Relaxed structures from a DFT study of interstitial H near the interface of HfSiO4 on Si(001)

They can include metastable forms and reference structures, such as a clean host or a free molecule. Learned potentials proposed many of the starting structures, and made any amorphous part.

A periodic cell (H5Hf19O88Si123, charge +1), relaxed in r2SCAN:
235
Lattice="10.8885 0 0 0 10.8885 0 -1.2979 0.0441 32.6726" pbc="T T T"
O 9.261 1.459 0.131
O 1.232 3.96 0.058
O 3.613 6.84 0.065
Si 4.842 5.791 0.43
Si 5.643 10.266 0.439
Si 0.266 5.236 0.457
Si 8.114 2.524 0.626
Si 7.455 8.675 0.611
Si 10.36 0.376 0.689
Si 2.306 2.904 0.738
Si 2.565 7.942 0.717
Si 9.346 4.199 1.728
Si 6.502 1.256 1.762
Si 6.477 6.894 1.778
Si 3.861 9.548 1.845
Si 3.869 4.17 1.898
Si 9.21 9.592 1.878
Si 1.066 1.435 2.035
Si 1.126 6.743 2.057
Si 5.222 2.711 3.144
Si 7.917 5.517 3.08
Si 2.496 0.023 3.222
Si 10.588 8.2 3.216
Si 7.882 0.049 3.277
Si 10.608 2.869 3.283
Si 5.154 8.172 3.269
Si 2.535 5.452 3.38
Si 6.597 4.111 4.491
Si 3.841 1.409 4.568
Si 9.259 1.446 4.597
Si 9.224 6.843 4.558
Si 1.115 9.55 4.564
Si 6.531 9.553 4.614
Si 1.111 4.124 4.678
Si 3.857 6.849 4.69
Si -0.235 0.06 5.916
Si 7.917 2.796 5.948
Si 5.256 5.454 5.937
Si 5.183 0.049 5.952
Si 2.484 2.736 5.972
Si 10.613 5.517 5.953
Si 2.463 8.224 5.98
Si 7.901 8.194 5.959
Si 1.126 1.383 7.332
Si 6.56 1.416 7.293
Si 3.861 4.119 7.293
Si 9.282 4.141 7.328
Si 6.573 6.822 7.342
Si 1.093 6.863 7.314
Si 3.833 9.584 7.338
Si 9.292 9.575 7.275
Si 7.93 0.043 8.633
Si 2.488 5.497 8.632
Si 2.482 0.041 8.715
Si -0.227 2.776 8.674
Si 5.215 2.771 8.659
Si 7.939 5.485 8.718
Si -0.248 8.23 8.665
Si 5.201 8.204 8.684
Si 3.879 1.422 10.033
Si 9.285 1.394 10.002
Si 1.156 4.152 10.023
Si 3.819 6.845 10.036
Si 9.303 6.878 10.049
Si 6.595 9.57 10.028
Si 6.555 4.114 10.054
Si 1.115 9.55 10.056
Si -0.26 0.033 11.371
Si 5.246 0.057 11.384
Si 7.926 2.727 11.38
Si 2.546 2.811 11.374
Si -0.194 5.534 11.385
Si 5.187 5.496 11.395
Si 2.476 8.196 11.434
Si 7.942 8.22 11.426
Si 1.161 1.411 12.623
Si 9.294 4.146 12.646
Si 3.887 9.584 12.728
Si 6.609 1.361 12.806
Si 3.888 4.139 12.817
Si 6.54 6.854 12.754
Si 9.302 9.584 12.805
Si 1.128 6.857 12.855
Si -0.208 2.759 13.909
Si 2.505 0.093 14.01
Si 7.911 5.438 14.031
Si 5.218 8.257 14.144
Si 5.296 2.772 14.155
Si 2.533 5.498 14.208
Si -0.246 8.255 14.218
Si 7.934 10.876 14.23
Si 9.383 1.483 15.337
Si 3.95 1.317 15.399
Si 1.004 4.124 15.361
Si 9.122 6.881 15.426
Si 1.225 9.686 15.482
Si 6.663 4.105 15.553
Si 3.898 6.892 15.56
Si 6.626 9.454 15.682
O 3.223 2.177 16.629
Si -0.519 5.352 16.578
Si -0.059 0.319 16.74
Si 5.66 5.874 16.712
Si 8.381 2.999 16.803
Si 2.779 8.543 16.84
Si 5.026 10.71 16.825
Si 7.365 7.525 16.891
Si 1.79 2.755 17.076
O 9.39 4.227 17.276
O 3.916 9.623 17.543
O 0.842 1.486 17.666
O 0.355 6.176 17.673
H 10.042 10.414 17.709
O 5.392 0.79 18.104
O 8.202 2.064 18.102
H 5.295 5.499 18.102
O 2.085 8.225 18.296
H 2.021 3.398 18.429
O 7.637 7.531 18.508
Hf 0.557 7.181 19.304
O 3.087 0.702 19.52
Si 4.744 1.002 19.561
O 9.878 8.543 19.803
O -0.407 0.429 19.906
Hf 3.183 9.419 19.897
Hf 8.733 1.718 19.981
O 9.791 5.872 20
Hf 1.338 1.897 20.071
O 4.1 7.726 20.127
O 5.056 2.448 20.187
O -0.155 3.221 20.161
O 4.252 5.028 20.233
O 7.389 0.389 20.29
O 1.889 6.252 20.334
O 1.236 9.262 20.322
Hf 8.197 7.266 20.382
O 8.282 3.644 20.453
O 5.094 10.535 20.462
Si -0.284 9.808 20.559
Si 9.683 4.382 20.72
Si 3.459 6.354 20.753
O 2.636 3.099 20.902
Si 4.173 3.589 20.977
O 7.543 8.984 21.266
Si 6.535 10.339 21.441
O 6.975 6.213 21.645
O 1.318 0.936 21.899
O 9.251 1.628 22.117
O 3.101 9.763 22.062
O -0.656 9.867 22.12
O 9.924 4.717 22.295
O 3.561 6.532 22.334
O 9.23 7.339 22.351
O 4.801 3.856 22.477
O 5.662 9.22 22.581
Si 2.614 0.283 22.748
O 6.836 0.538 22.655
O 3.756 1.368 22.908
Si 7.935 1.64 23.134
Si 9.602 6.013 23.228
Hf 7.284 7.993 23.198
Hf 6.476 5.025 23.32
Hf 4.066 8.168 23.335
Hf -0.267 0.368 23.379
O 7.242 3.083 23.353
O 5.677 6.956 23.901
O 8.18 5.865 24.04
O 2.021 7.985 24.025
O 1.777 10.904 24.119
Hf 4.527 2.677 24.213
O -0.025 6.181 24.197
O 8.822 0.974 24.367
O 7.777 9.129 24.659
Si 1.286 6.805 24.886
O 5.623 1.283 25.012
O -0.305 10.004 24.983
O 5.561 4.376 25.149
O 2.389 5.649 25.195
O 3.933 9.198 25.157
O 2.958 3.101 25.328
Hf 1.71 9.407 25.761
Hf 8.788 10.296 25.832
Si 2.481 4.383 26.206
O 0.918 7.659 26.213
Si 5.859 1.087 26.582
Si 4.491 9.253 26.688
O 7.393 0.67 26.931
O 9.783 1.156 26.948
O 1.023 4.276 26.93
O 5.623 8.158 27.06
O 5.01 10.718 27.078
Hf 5.669 4.422 27.219
O 1.156 10.621 27.223
O 5.571 2.492 27.286
O 3.548 4.611 27.434
O 8.93 9.142 27.418
O 3.111 9.085 27.503
O 7.588 4.715 27.724
Si 0.164 0.775 27.822
O 1.094 2.014 28.385
O 5.148 6.141 28.635
Si 5.764 7.646 28.622
Hf 8.367 1.098 28.691
Hf 0.563 4.096 28.78
O 9.531 3.207 28.876
Si 8.434 8.88 28.928
O 3.513 0.85 29.036
Si 8.614 4.604 28.975
O -0.953 5.613 29.05
O 7.344 7.67 29.015
O -0.628 0.307 29.191
O 5.222 3.81 29.531
O 7.804 10.264 29.474
Si 2.285 1.697 29.558
O 1.591 5.716 29.636
O 4.867 8.57 29.574
Hf 3.645 5.047 29.701
Hf 3.323 9.795 29.68
O 7.133 2.079 29.785
O -1.116 8.51 29.832
O 2.378 3.308 29.879
O 1.596 8.777 29.918
O 7.692 4.562 30.317
Si 6.518 3.412 30.428
Hf 0.159 7.021 30.397
O 1.566 0.66 30.589
Hf 0.175 10.1 30.739
O 3.972 5.391 31.58
O 3.85 10.282 31.56
O -0.959 6.105 31.721
H 6.586 8.321 31.914
O 6.1 3.21 31.967
O -1.043 10.806 32.047
O 0.402 8.43 32.057
H 1.714 2.245 32.319

A periodic cell (H5Hf19O88Si123, charge -1), relaxed in r2SCAN:
235
Lattice="10.8885 0 0 0 10.8885 0 -1.2979 0.0441 32.6726" pbc="T T T"
O 9.245 1.434 0.135
O 1.204 3.939 0.058
O 3.59 6.819 0.061
Si 4.822 5.774 0.426
Si 5.621 10.246 0.432
Si 0.247 5.224 0.451
Si 8.102 2.503 0.629
Si 7.431 8.654 0.615
Si 10.347 0.349 0.686
Si 2.281 2.888 0.743
Si 2.546 7.926 0.715
Si 9.325 4.184 1.729
Si 6.477 1.24 1.756
Si 6.45 6.875 1.784
Si 3.839 9.532 1.844
Si 3.845 4.155 1.898
Si 9.187 9.572 1.877
Si 1.042 1.415 2.038
Si 1.102 6.728 2.053
Si 5.192 2.689 3.144
Si 7.888 5.494 3.085
Si 10.559 8.177 3.216
Si 2.468 10.889 3.225
Si 7.853 0.03 3.273
Si 10.581 2.849 3.286
Si 5.124 8.154 3.273
Si 2.505 5.434 3.379
Si 6.563 4.09 4.495
Si 3.808 1.39 4.573
Si 9.223 1.428 4.598
Si 9.193 6.823 4.561
Si 1.082 9.528 4.566
Si 6.499 9.538 4.615
Si 1.081 4.107 4.681
Si 3.822 6.831 4.693
Si 10.614 0.037 5.915
Si 5.217 5.432 5.94
Si 5.147 0.03 5.959
Si 2.447 2.716 5.979
Si 7.88 2.774 5.953
Si 10.578 5.495 5.96
Si 2.425 8.202 5.986
Si 7.867 8.177 5.959
Si 1.077 1.362 7.332
Si 6.521 1.398 7.303
Si 3.823 4.097 7.304
Si 9.241 4.121 7.334
Si 1.056 6.842 7.324
Si 6.534 6.806 7.337
Si 3.791 9.565 7.343
Si 9.253 9.558 7.283
Si 7.886 0.022 8.645
Si 2.445 5.472 8.646
Si 2.433 0.025 8.716
Si -0.281 2.744 8.682
Si 5.175 2.752 8.675
Si 7.891 5.47 8.714
Si -0.289 8.21 8.673
Si 5.16 8.179 8.685
Si 3.828 1.398 10.04
Si 9.22 1.38 10.027
Si 1.104 4.116 10.026
Si 3.783 6.822 10.043
Si 9.25 6.858 10.049
Si 6.547 9.546 10.033
Si 6.512 4.11 10.064
Si 1.069 9.536 10.062
Si 5.185 0.022 11.387
Si 7.854 2.72 11.409
Si 2.502 2.789 11.388
Si -0.262 5.491 11.372
Si 5.149 5.482 11.419
Si 2.437 8.175 11.427
Si 7.891 8.196 11.435
Si -0.318 10.898 11.383
Si 1.111 1.383 12.628
Si 9.233 4.132 12.683
Si 3.851 9.537 12.749
Si 6.497 1.361 12.812
Si 3.835 4.13 12.838
Si 1.072 6.818 12.798
Si 6.501 6.84 12.79
Si 9.234 9.568 12.819
Si -0.219 2.769 13.923
Si 2.453 0.048 14.004
Si 7.864 5.441 14.089
Si 5.175 2.73 14.222
Si 2.462 5.509 14.191
Si -0.308 8.164 14.161
Si 5.212 8.25 14.202
Si 7.832 10.891 14.207
Si 9.329 1.454 15.277
Si 1.055 4.061 15.405
Si 1.159 9.569 15.392
Si 3.675 1.387 15.506
Si 9.073 6.894 15.473
Si 6.606 4.066 15.57
Si 3.869 6.859 15.571
Si 6.586 9.508 15.729
Si -0.123 0.199 16.594
Si -0.516 5.325 16.555
Si 8.364 2.97 16.771
Si 5.105 5.329 16.834
Si 2.739 8.522 16.811
Si 4.91 10.786 16.815
Si 2.015 2.468 16.882
Si 7.189 7.45 16.867
H 4.03 4.268 17.023
O 9.363 4.208 17.23
O 0.899 1.283 17.368
O 3.846 9.638 17.535
H 9.993 10.351 17.621
O 0.327 6.16 17.674
O 5.327 0.83 18.113
O 8.2 2.053 18.088
H 5.471 5.66 18.23
O 2.064 8.205 18.281
O 2.327 2.982 18.392
O 7.555 7.477 18.5
Hf 0.544 7.166 19.292
O 3.107 0.634 19.621
Si 4.738 0.996 19.6
O -0.356 0.453 19.837
O 9.865 8.558 19.756
Hf 3.156 9.403 19.849
Hf 8.796 1.73 19.942
Hf 1.461 2.078 19.955
O 9.771 5.882 19.999
O -0.172 3.248 20.139
O 4.106 7.726 20.133
O 5.037 2.44 20.239
O 7.473 0.387 20.295
O 4.26 5.036 20.265
O 1.883 6.258 20.343
Hf 8.191 7.279 20.326
O 1.229 9.224 20.321
O 8.273 3.638 20.457
Si -0.275 9.838 20.491
O 5.16 10.53 20.463
Si 9.67 4.387 20.712
Si 3.453 6.36 20.755
Si 4.173 3.604 21.009
O 2.639 3.142 21.101
O 7.552 8.976 21.255
Si 6.581 10.354 21.422
O 6.999 6.214 21.658
O 1.337 0.934 21.893
O 3.125 9.747 22.049
O 9.293 1.654 22.111
O -0.671 9.893 22.057
O 9.922 4.726 22.288
O 3.56 6.544 22.34
O 9.248 7.354 22.358
O 4.848 3.87 22.499
O 6.873 0.549 22.647
O 5.696 9.233 22.598
Si 2.622 0.279 22.708
O 3.793 1.333 22.927
Si 7.973 1.654 23.116
Si 9.617 6.024 23.219
Hf 7.303 7.992 23.174
Hf -0.227 0.384 23.297
Hf 6.507 5.039 23.303
Hf 4.083 8.186 23.304
O 7.27 3.087 23.368
O 5.695 6.954 23.889
O 2.03 7.986 24.019
O 8.208 5.867 24.054
O 1.811 10.884 24.102
Hf 4.554 2.662 24.184
O 0.001 6.164 24.187
O 8.855 0.979 24.351
O 7.802 9.114 24.662
Si 1.301 6.805 24.878
O -0.273 10.006 24.95
O 5.654 1.285 25.015
O 5.589 4.373 25.171
O 2.408 5.657 25.212
O 3.935 9.189 25.16
O 2.992 3.103 25.321
Hf 1.703 9.42 25.709
Hf 8.823 10.303 25.781
Si 2.506 4.377 26.198
O 0.927 7.665 26.202
Si 5.881 1.08 26.577
Si 4.497 9.249 26.682
O 7.416 0.661 26.922
O 9.807 1.169 26.947
O 1.048 4.26 26.928
O 5.628 8.149 27.058
O 5.031 10.711 27.077
Hf 5.688 4.406 27.195
O 1.184 10.62 27.21
O 5.6 2.476 27.307
O 3.565 4.598 27.441
O 8.959 9.164 27.402
O 3.137 9.08 27.528
O 7.608 4.701 27.724
Si 0.185 0.765 27.81
O 1.109 2.003 28.393
O 5.172 6.128 28.639
Si 5.781 7.636 28.614
Hf 8.386 1.083 28.671
Hf 0.581 4.084 28.774
O 9.551 3.198 28.881
Si 8.454 8.88 28.9
Si 8.628 4.59 28.974
O -0.941 5.603 29.049
O 7.366 7.666 28.991
O 3.516 0.833 29.054
O -0.609 0.288 29.177
O 7.821 10.254 29.468
Si 2.289 1.684 29.571
O 5.229 3.79 29.55
O 1.602 5.706 29.634
O 4.891 8.55 29.586
Hf 3.666 5.032 29.69
Hf 3.333 9.763 29.652
O 7.16 2.065 29.784
O -1.105 8.497 29.817
O 2.389 3.297 29.887
O 1.599 8.764 29.919
O 7.705 4.547 30.318
Si 6.534 3.392 30.426
Hf 0.163 7.008 30.39
O 1.556 0.662 30.606
Hf 0.178 10.091 30.734
O 3.965 5.384 31.579
O 3.839 10.254 31.553
O -0.961 6.092 31.715
H 6.56 8.296 31.919
O 6.108 3.191 31.964
O -1.054 10.787 32.041
O 0.391 8.418 32.052
H 1.689 2.229 32.325

A periodic cell (H5Hf19O88Si123, charge -1), relaxed in r2SCAN:
235
Lattice="10.8885 0 0 0 10.8885 0 -1.2979 0.0441 32.6726" pbc="T T T"
O 1.239 3.963 0.076
O 3.623 6.858 0.085
O 9.276 1.462 0.17
Si 4.849 5.801 0.42
Si 5.642 10.273 0.438
Si 0.28 5.246 0.467
Si 7.461 8.684 0.616
Si 10.377 0.374 0.705
Si 8.132 2.531 0.655
Si 2.317 2.905 0.743
Si 2.566 7.96 0.717
Si 9.367 4.205 1.75
Si 6.512 1.258 1.774
Si 6.487 6.897 1.78
Si 3.884 4.175 1.897
Si 3.871 9.553 1.857
Si 9.219 9.591 1.887
Si 1.083 1.437 2.048
Si 1.141 6.751 2.066
Si 7.928 5.523 3.09
Si 2.511 0.026 3.236
Si 5.233 2.716 3.151
Si 10.599 8.201 3.226
Si 7.894 0.05 3.286
Si 10.627 2.871 3.299
Si 5.166 8.174 3.275
Si 2.55 5.454 3.383
Si 6.61 4.114 4.499
Si 3.856 1.414 4.58
Si 9.273 1.446 4.606
Si 9.237 6.845 4.57
Si 1.126 9.551 4.574
Si 6.544 9.553 4.622
Si 1.132 4.128 4.689
Si 3.872 6.849 4.697
Si -0.223 0.059 5.927
Si 5.27 5.455 5.946
Si 5.198 0.05 5.961
Si 2.502 2.741 5.987
Si 7.93 2.797 5.955
Si 10.628 5.517 5.962
Si 2.476 8.222 5.986
Si 7.914 8.196 5.97
Si 1.138 1.386 7.34
Si 6.576 1.416 7.302
Si 3.884 4.12 7.311
Si 9.297 4.139 7.336
Si 1.109 6.861 7.324
Si 3.845 9.583 7.343
Si 9.306 9.575 7.289
Si 6.587 6.823 7.35
Si 7.943 0.044 8.646
Si 2.504 5.496 8.645
Si 2.498 0.046 8.717
Si -0.218 2.771 8.686
Si 5.24 2.771 8.677
Si 7.954 5.485 8.722
Si -0.233 8.227 8.675
Si 5.214 8.204 8.691
Si 3.896 1.42 10.041
Si 9.293 1.393 10.023
Si 1.171 4.144 10.03
Si 3.837 6.844 10.047
Si 6.603 9.571 10.037
Si 6.588 4.111 10.072
Si 9.316 6.871 10.057
Si 1.129 9.558 10.054
Si -0.249 0.028 11.383
Si 5.261 0.061 11.399
Si 7.955 2.731 11.42
Si 2.557 2.798 11.384
Si -0.179 5.522 11.389
Si 5.207 5.484 11.4
Si 2.493 8.213 11.427
Si 7.952 8.217 11.427
Si 1.174 1.397 12.641
Si 9.355 4.127 12.695
Si 3.891 9.597 12.738
Si 6.611 1.373 12.833
Si 3.898 4.133 12.819
Si 6.559 6.844 12.753
Si 1.136 6.875 12.823
Si 9.304 9.579 12.811
Si 2.491 0.072 14.041
Si -0.131 2.75 13.987
Si 7.939 5.429 14.029
Si 5.225 8.251 14.125
Si 5.26 2.745 14.196
Si 2.524 5.514 14.159
Si -0.241 8.238 14.207
Si 7.961 10.895 14.238
Si 9.45 1.442 15.383
Si 1.168 4.073 15.426
Si 9.177 6.836 15.433
Si 3.803 1.379 15.486
Si 6.681 4.094 15.531
Si 3.898 6.877 15.524
Si 1.192 9.658 15.489
Si 6.607 9.482 15.639
Si -0.436 5.285 16.583
H 3.906 4.112 16.653
Si 5.696 5.896 16.658
Si -0.033 0.266 16.847
Si 8.392 2.973 16.781
Si 2.823 3.1 16.799
Si 2.741 8.488 16.82
Si 4.952 10.694 16.784
Si 7.383 7.548 16.86
O 9.407 4.198 17.233
O 3.905 9.547 17.445
H 9.948 10.237 17.598
O 0.385 6.137 17.682
O 0.84 1.258 17.816
O 5.404 0.65 18.103
O 8.126 2.07 18.082
H 5.361 5.557 18.063
O 2.05 8.182 18.277
O 2.694 3.075 18.48
O 7.596 7.532 18.478
Hf 0.494 7.169 19.315
O 3.07 0.506 19.489
Si 4.704 0.878 19.538
Hf 1.196 1.767 19.8
O 9.796 8.502 19.77
O -0.563 0.36 19.889
O 4.844 2.434 19.933
Si 3.561 3.457 19.915
O 9.732 5.831 19.945
Hf 3.108 9.338 19.94
Hf 8.654 1.723 19.971
O 4.033 4.983 20.011
O -0.278 3.144 20.052
O 4.085 7.651 20.057
O 7.302 0.41 20.316
O 1.137 9.209 20.286
O 1.802 6.297 20.414
Hf 8.139 7.233 20.373
O 8.209 3.638 20.465
Si -0.383 9.761 20.544
O 5.069 10.484 20.514
Si 9.64 4.341 20.681
Si 3.407 6.314 20.722
O 2.39 2.995 20.878
O 7.514 8.97 21.273
Si 6.508 10.321 21.484
O 6.94 6.233 21.646
O 1.256 0.798 21.776
O 3.05 9.665 22.034
O 9.246 1.584 22.092
O -0.733 9.8 22.112
O 9.928 4.694 22.247
O 3.605 6.506 22.286
O 9.251 7.303 22.277
Si 2.552 0.223 22.647
O 5.645 9.199 22.625
O 6.838 0.526 22.693
O 4.852 3.97 22.696
O 3.717 1.273 22.835
Si 7.949 1.637 23.138
Si 9.603 5.992 23.188
Hf 7.289 7.916 23.193
Hf -0.282 0.341 23.297
Hf 6.426 4.939 23.34
Hf 4.081 8.107 23.35
O 7.401 3.12 23.361
O 5.665 6.945 23.942
O 8.204 5.933 24.028
O 2.001 7.97 23.991
Hf 4.379 2.688 24.06
O 1.746 10.883 24.051
O -0.002 6.14 24.152
O 8.845 0.948 24.356
O 7.792 9.088 24.646
Si 1.276 6.801 24.864
O 5.66 1.471 24.958
O -0.302 9.985 24.955
O 2.409 5.696 25.243
O 3.861 9.164 25.18
O 2.89 3.13 25.314
O 5.631 4.398 25.252
Hf 1.655 9.425 25.695
Hf 8.783 10.268 25.786
Si 2.483 4.401 26.214
O 0.893 7.673 26.182
Si 5.87 1.152 26.497
Si 4.456 9.317 26.685
O 7.367 0.603 26.878
O 9.757 1.184 26.943
O 4.926 10.825 26.938
O 1.022 4.32 26.953
O 5.617 8.264 27.102
Hf 5.7 4.418 27.204
O 1.121 10.619 27.205
O 5.705 2.485 27.37
O 8.945 9.141 27.413
O 3.552 4.573 27.461
O 3.122 9.135 27.572
Si 0.138 0.784 27.804
O 7.611 4.771 27.75
O 1.089 2.014 28.372
Hf 8.322 1.103 28.636
O 5.125 6.176 28.632
Si 5.742 7.683 28.635
Hf 0.568 4.102 28.788
O 9.54 3.237 28.876
Si 8.422 8.889 28.908
O 3.515 0.847 29.05
Si 8.623 4.631 28.991
O 7.327 7.686 29.022
O -0.941 5.64 29.08
O -0.663 0.328 29.179
O 7.784 10.274 29.447
Si 2.276 1.693 29.543
O 5.236 3.817 29.599
O 4.859 8.581 29.632
Hf 3.664 5.041 29.68
O 1.598 5.722 29.66
Hf 3.297 9.787 29.666
O 7.181 2.084 29.844
O -1.14 8.52 29.841
O 2.371 3.3 29.884
O 1.561 8.766 29.919
O 7.716 4.576 30.347
Hf 0.159 7.028 30.385
Si 6.549 3.42 30.459
O 1.547 0.65 30.567
Hf 0.142 10.106 30.712
O 3.97 5.406 31.578
O 3.83 10.296 31.576
O -0.947 6.121 31.743
H 6.6 8.328 31.922
O 6.131 3.23 32.005
O 0.401 8.451 32.068
O -1.038 10.81 32.059
H 1.713 2.239 32.321

A periodic cell (H5Hf19O88Si123, net moment 1 μB), relaxed in r2SCAN:
235
Lattice="10.8885 0 0 0 10.8885 0 -1.2979 0.0441 32.6726" pbc="T T T"
O 9.252 1.448 0.136
O 1.211 3.954 0.06
O 3.598 6.832 0.065
Si 4.831 5.788 0.428
Si 5.631 10.261 0.433
Si 0.255 5.239 0.451
Si 8.108 2.518 0.627
Si 7.439 8.669 0.614
Si 10.355 0.366 0.684
Si 2.287 2.901 0.741
Si 2.555 7.94 0.717
Si 9.332 4.2 1.726
Si 6.485 1.255 1.758
Si 6.458 6.891 1.784
Si 3.847 9.547 1.844
Si 3.851 4.168 1.898
Si 9.194 9.588 1.876
Si 1.048 1.431 2.038
Si 1.109 6.744 2.054
Si 5.198 2.705 3.145
Si 7.894 5.51 3.082
Si 2.474 0.016 3.223
Si 10.565 8.193 3.216
Si 7.861 0.045 3.274
Si 10.586 2.866 3.284
Si 5.132 8.17 3.272
Si 2.512 5.448 3.38
Si 6.569 4.107 4.493
Si 3.813 1.405 4.571
Si 9.23 1.445 4.597
Si 9.196 6.84 4.56
Si 1.088 9.546 4.564
Si 6.506 9.553 4.616
Si 1.086 4.123 4.681
Si 3.829 6.848 4.691
Si 10.621 0.054 5.913
Si 7.884 2.791 5.95
Si 5.225 5.45 5.938
Si 5.153 0.046 5.956
Si 2.451 2.731 5.978
Si 10.581 5.514 5.956
Si 2.431 8.219 5.982
Si 7.87 8.19 5.962
Si 1.081 1.378 7.335
Si 6.525 1.415 7.299
Si 3.83 4.115 7.297
Si 9.244 4.14 7.329
Si 6.537 6.821 7.345
Si 1.059 6.862 7.317
Si 3.796 9.582 7.34
Si 9.258 9.575 7.278
Si 7.891 0.039 8.638
Si 2.448 5.489 8.633
Si 2.44 0.039 8.716
Si -0.28 2.766 8.679
Si 5.18 2.771 8.669
Si 7.899 5.481 8.721
Si -0.284 8.23 8.669
Si 5.159 8.2 8.688
Si 3.832 1.423 10.033
Si 9.222 1.398 10.021
Si 1.11 4.138 10.016
Si 3.774 6.837 10.037
Si 9.262 6.876 10.047
Si 6.551 9.569 10.03
Si 6.517 4.116 10.069
Si 1.071 9.556 10.064
Si -0.31 0.043 11.38
Si 5.195 0.058 11.381
Si 7.862 2.725 11.421
Si 2.497 2.807 11.38
Si -0.245 5.512 11.372
Si 5.145 5.497 11.406
Si 2.426 8.184 11.43
Si 7.898 8.215 11.424
Si 1.109 1.42 12.641
Si 9.26 4.139 12.669
Si 3.843 9.572 12.711
Si 6.501 1.375 12.845
Si 3.828 4.147 12.823
Si 1.072 6.828 12.831
Si 6.513 6.849 12.766
Si 9.244 9.586 12.802
Si 2.447 0.057 13.988
Si -0.219 2.798 13.958
Si 7.871 5.417 14.054
Si 5.193 8.272 14.136
Si 5.153 2.765 14.226
Si 2.478 5.508 14.212
Si -0.312 8.202 14.174
Si 7.865 10.891 14.219
Si 9.325 1.487 15.31
Si 1.102 4.053 15.448
Si 9.016 6.932 15.383
Si 1.157 9.599 15.399
Si 3.699 1.366 15.485
Si 3.875 6.904 15.538
Si 6.586 4.096 15.562
Si 6.55 9.504 15.694
Si -0.119 0.227 16.616
Si 5.625 5.895 16.714
Si 8.343 3.027 16.78
Si 2.749 8.555 16.8
Si 4.922 10.796 16.825
Si 2.082 2.42 16.887
Si 7.325 7.554 16.909
O 9.242 4.368 17.154
Si -0.13 4.989 17.169
O 0.912 1.302 17.394
O -0.013 6.6 17.452
O 3.86 9.656 17.523
H 9.995 10.356 17.628
O 5.357 0.834 18.115
O 8.258 2.116 18.107
H 5.235 5.528 18.098
O 2.082 8.219 18.257
O 2.473 2.925 18.376
H 0.547 4.444 18.359
O 7.615 7.537 18.523
Hf 0.53 7.237 19.246
O 3.142 0.624 19.629
Si 4.772 0.997 19.61
O -0.33 0.453 19.842
O 9.873 8.579 19.789
Hf 3.185 9.402 19.874
Hf 8.829 1.735 19.972
Hf 1.515 2.077 19.969
O 9.825 5.876 20
O 4.147 7.721 20.059
O 5.075 2.439 20.246
O -0.132 3.219 20.214
O 4.305 5.038 20.242
O 1.916 6.252 20.192
O 7.499 0.389 20.301
O 1.24 9.201 20.302
Hf 8.227 7.275 20.379
O 8.318 3.653 20.47
Si -0.25 9.849 20.516
O 5.191 10.525 20.463
Si 9.716 4.388 20.748
Si 3.466 6.365 20.682
Si 4.217 3.616 21.006
O 2.678 3.162 21.092
O 7.575 8.977 21.277
Si 6.605 10.354 21.434
O 7.028 6.211 21.66
O 1.372 0.938 21.877
O 3.138 9.745 22.035
O 9.313 1.649 22.117
O -0.627 9.898 22.081
O 9.949 4.743 22.319
O 3.521 6.587 22.265
O 9.265 7.361 22.363
O 4.872 3.884 22.501
O 5.702 9.23 22.603
Si 2.65 0.283 22.704
O 6.895 0.55 22.656
O 3.823 1.337 22.912
Si 7.997 1.651 23.128
Si 9.633 6.042 23.245
Hf 7.302 7.995 23.198
Hf -0.195 0.394 23.323
Hf 6.533 5.022 23.326
Hf 4.087 8.171 23.306
O 7.313 3.094 23.365
O 5.683 6.939 23.874
O 2.046 7.991 24.027
O 8.216 5.896 24.068
O 1.838 10.894 24.096
Hf 4.55 2.672 24.193
O 0.006 6.191 24.219
O 8.883 0.983 24.358
O 7.814 9.124 24.667
Si 1.32 6.817 24.897
O 5.665 1.305 25.012
O -0.249 10.017 24.959
O 5.605 4.37 25.165
O 2.424 5.661 25.207
O 3.956 9.196 25.155
O 2.99 3.107 25.323
Hf 1.736 9.429 25.729
Hf 8.844 10.306 25.797
Si 2.513 4.385 26.203
O 0.96 7.677 26.222
Si 5.9 1.091 26.574
Si 4.519 9.259 26.678
O 7.434 0.67 26.916
O -1.068 1.173 26.946
O 1.054 4.277 26.93
O 5.647 8.158 27.057
O 5.048 10.723 27.069
Hf 5.7 4.415 27.209
O 1.198 10.633 27.217
O 5.618 2.486 27.305
O 3.577 4.604 27.439
O 8.973 9.162 27.406
O 3.152 9.097 27.517
O 7.618 4.716 27.727
Si 0.198 0.778 27.815
O 1.122 2.018 28.392
O 5.178 6.141 28.638
Si 5.792 7.647 28.616
Hf 8.397 1.097 28.674
Hf 0.592 4.097 28.778
O 9.561 3.211 28.88
Si 8.465 8.888 28.906
O 3.531 0.847 29.049
Si 8.64 4.604 28.978
O 7.376 7.676 28.997
O -0.929 5.615 29.052
O -0.599 0.304 29.181
O 5.245 3.807 29.541
O 7.831 10.266 29.462
Si 2.305 1.698 29.569
O 1.615 5.719 29.635
O 4.899 8.566 29.58
Hf 3.674 5.046 29.695
Hf 3.344 9.78 29.657
O 7.17 2.077 29.785
O -1.094 8.512 29.823
O 2.403 3.31 29.887
O 1.611 8.778 29.919
O 7.717 4.559 30.322
Si 6.545 3.405 30.426
Hf 0.176 7.023 30.392
O 1.573 0.673 30.602
Hf 0.191 10.106 30.737
O 3.976 5.395 31.582
O 3.85 10.27 31.554
O -0.951 6.109 31.717
H 6.569 8.309 31.919
O 6.112 3.204 31.961
O -1.042 10.804 32.042
O 0.403 8.434 32.055
H 1.694 2.241 32.324
